Calculated properties

Ru(10-11) with adsorbed CH3C(CH)CC(CH)CH3 by rev-vdW-DF2 -> net Bader charge of the adsorbate -0.99 e, work function change upon adsorption at one adsorbate per 0.93 nm² -0.97 eV, largest harmonic frequency of the adsorbed species 3041 cm⁻¹